DFT results

HSE06 predicts that MgAl2O4 (I41/amd) has a calculated least direct gap of 6.73 eV.

HSE06 gives TaO(AsO$_{4}$) (C2/c) a calculated band gap of 5.3 eV.

r²SCAN+rVV10 predicts that Pd$_{4}$HgSb$_{12}$ (Im-3) has a net magnetic moment of 0.0 μB per atom.

r²SCAN+rVV10 predicts that Sc$_{2}$HfN$_{3}$ (P-3m1) has a calculated band gap of 0.0 eV.

a search for hops corrected in HSE06 (with a learned potential, which alone relaxed some or all structures) gives Co$_{2}$O$_{3}$ (Fddd) a migration barrier for interstitial Cu along the easiest path, by HSE06 of 0.94 eV.

r2SCAN gives Cs$_{3}$W$_{2}$Si$_{2}$N$_{8}$ (Pmm2) (remark: the magnetic order is undecided) a net magnetic moment of 0.1 μB per atom.

r2SCAN predicts that BaPt4 (R-3m) has a formation energy of -0.6 eV per atom.

r2SCAN gives U3Zr4P8 (R-3m) a largest atomic moment of 1.92 μB, a magnetisation of 0.24 T, a size of the spin polarisation at Fermi level of 46 % and a lead of parallel spins over the best other order of 12 meV per magnetic atom.

HSE06 predicts that Na$_{4}$P$_{2}$Se$_{6}$ (P2$_{1}$/c) has a calculated least direct gap of 2.88 eV and a calculated band gap with spin-orbit coupling of 2.81 eV.

r2SCAN predicts that a Ni$_{2}$Ga$_{3}$(01-11) slab (P-3m1) (without spin polarization) has a work function of 4.5 eV.

r2SCAN predicts that Ta$_{7}$MoSi$_{16}$ (P222) has a net magnetic moment of 0.0 μB per atom.

HSE06 predicts that BiHf$_{7}$Si$_{7}$BO$_{32}$ (Pmm2) has a calculated band gap of 1.7 eV.